crystal, space group, system, theory, remark, result
V2Al, I4/mmm, "neutral B interstitial, 27-atom cell", vdW-DF-cx, -, N(E) within ~0.4 eV of EF 0.882 states/eV per atom
Co3NiCu4, Amm2, "neutral Cu vacancy (next to 4 Co, 6 Cu and 2 Ni), 32-atom cell", DFT (PBEsol), -, N(E) within ~0.4 eV of EF 0.932 states/eV per atom; electron spin polarization in an energy window around EF -61.05 %; net spin magnetic moment per cell 21.15 μB; largest on-site spin moment 1.634 μB
ScCo2In intermetallic, P4/mmm, "neutral vacant In site (Va_{In}), calculated in a cell of 32 atoms", r2SCAN meta-GGA, -, N(E) within ~0.4 eV of EF 0.700 states/eV per atom
CaAuBi intermetallic, Cmc21, -, HSE06 hybrid DFT, -, N(E) within ~0.4 eV of EF 0.105 states/eV per atom
B7N5P2, R3m, "Te substitutional on P (Te_{P}) (site 1 of 2), doped with 16.7% tellurium", TASK, -, N(E) within ~0.4 eV of EF 0.074 states/eV per atom
Pd5AuIn4 intermetallic, P4/mmm, "neutral vacant Pd site (Va_{Pd}) (next to 4 Au, 4 In and 6 Pd), calculated in a cell of 40 atoms", r2SCAN+D3(BJ)+SOC, -, N(E) within ~0.4 eV of EF 0.317 states/eV per atom
D022 VPd3, I4/mmm, "Au substituting for Pd (site 1 of 2), 1 in 24", EV93, -, N(E) within ~0.4 eV of EF 0.832 states/eV per atom; electron spin polarization in an energy window around EF 35.24 %; largest on-site spin moment 0.882 μB
HfZr2NbN4, I-4m2, "neutral Hf vacancy, 32-atom cell", rMS-RPBEl, doubtful, N(E) within ~0.4 eV of EF 0.312 states/eV per atom
Au, Fm-3m, "Rh substituting for Au, 1 in 27", HSEsol, doubtful, N(E) within ~0.4 eV of EF 0.204 states/eV per atom
Mg3Pt12Ag, P4/mmm, "Li substituting for Mg (site 1 of 2), 1 in 6", DFT (PBEsol), -, N(E) within ~0.4 eV of EF 0.765 states/eV per atom
WZnAl2 intermetallic, I-4m2, "Zr substitutional on W (Zr_{W}), 1 out of 9", vdW-DF3-opt1, -, N(E) within ~0.4 eV of EF 0.260 states/eV per atom
Y8SbAs3Te4, R-3m, "neutral Sb-on-As antisite, 32-atom cell", DFT (PBEsol), -, N(E) within ~0.4 eV of EF 0.368 states/eV per atom
cobalt nickel oxide (Co3NiO8), R-3m, -, r2SCAN meta-GGA, -, N(E) within ~0.4 eV of EF 0.548 states/eV per atom; electron spin polarization in an energy window around EF -79.79 %; largest on-site spin moment 0.730 μB
Sr2Pd4GeAs3, P-4m2, "neutral vacant Sr site (Va_{Sr}), calculated in a cell of 30 atoms", r2SCAN+rVV10, -, N(E) within ~0.4 eV of EF 0.507 states/eV per atom
vanadium boride (V3B2), P4/mbm, "Ni substitutional on vanadium (Ni_{V}) (12-fold site), doped with 16.7% nickel", r2SCAN-L, -, N(E) within ~0.4 eV of EF 0.607 states/eV per atom
WPd3Cu2, P4/mmm, -, DFT (PBEsol), -, N(E) within ~0.4 eV of EF 0.657 states/eV per atom
hafnium zirconium silicide (HfZrSi2), Amm2, "Ge substitutional on Si (Ge_{Si}) (next to 4 Hf, 2 Si and 3 Zr), 1 out of 12", optB88-vdW, -, N(E) within ~0.4 eV of EF 0.323 states/eV per atom
C15 TiCo2, -, "Ge substitutional on Ti (Ge_{Ti}), 1 out of 8", DFT (PBEsol), -, N(E) within ~0.4 eV of EF 1.391 states/eV per atom; electron spin polarization in an energy window around EF -6.11 %; net spin magnetic moment per cell 1.994 μB; largest on-site spin moment 0.202 μB
chromium iron aluminum boride (CrFe2AlB4), Pmmm, "Ge substitutional on Al (Ge_{Al}), 1 out of 4", HSE12s, -, N(E) within ~0.4 eV of EF 0.207 states/eV per atom; electron spin polarization in an energy window around EF 1.57 %; net spin magnetic moment per cell 26.87 μB; largest on-site spin moment 2.547 μB
Sc3AsS, P21/m, -, DFT (PBEsol), -, N(E) within ~0.4 eV of EF 0.710 states/eV per atom
LaPt4Ag intermetallic, F-43m, -, MS0, -, N(E) within ~0.4 eV of EF 0.591 states/eV per atom
MgTiPdIn intermetallic, P4mm, -, HSE06 hybrid DFT, -, N(E) within ~0.4 eV of EF 0.507 states/eV per atom
Mn5Si3-type Y5Si3, -, "La substitutional on Y (La_{Y}) (8-fold site), 1 out of 20", DFT (PBEsol), -, N(E) within ~0.4 eV of EF 0.692 states/eV per atom
Rb5Hg19 intermetallic, I4/m, "Al substitutional on Hg (Al_{Hg}) (4-fold site), 1 out of 19", DFT (PBEsol), -, N(E) within ~0.4 eV of EF 0.383 states/eV per atom
HfNi2ZnAl4 intermetallic, I4/mmm, "neutral Hf antisite on the Zn site (Hf_{Zn}), calculated in a cell of 32 atoms", HSEsol, -, N(E) within ~0.4 eV of EF 0.312 states/eV per atom
V2W3C2N3, P3m1, "B substitutional on N (B_{N}) (next to 6 W), 1 out of 12", r2SCAN meta-GGA, -, N(E) within ~0.4 eV of EF 0.190 states/eV per atom
ThNiAl, P31m, "Ge substituting for Al, 1 in 9", HSE06 hybrid DFT, -, N(E) within ~0.4 eV of EF 0.407 states/eV per atom
LaY3Co2In2 intermetallic, Cm, -, r2SCAN meta-GGA, -, N(E) within ~0.4 eV of EF 0.700 states/eV per atom; ΔE_mix vs. Cmcm La2CoIn and Cmcm Y2CoIn -1.542 meV/atom
lanthanum platinum aluminum oxide (LaPtAlO6), P312, "neutral Pt interstitial (Pt_{i}), calculated in a cell of 27 atoms", DFT (PBEsol), -, N(E) within ~0.4 eV of EF 0.470 states/eV per atom
Hf3TiSe4Te4, P3m1, "Bi substitutional on Se (Bi_{Se}) (site 3 of 4), 1 out of 12", rVV10, -, N(E) within ~0.4 eV of EF 0.420 states/eV per atom
hafnium antimonide (HfSb), P213, -, optB88-vdW, -, N(E) within ~0.4 eV of EF 0.416 states/eV per atom
V3PtRh4, Amm2, -, DFT (PBEsol), -, N(E) within ~0.4 eV of EF 1.010 states/eV per atom; ΔE_mix vs. Amm2 V3Rh5 and Amm2 V3Pt5 -1.207 meV/atom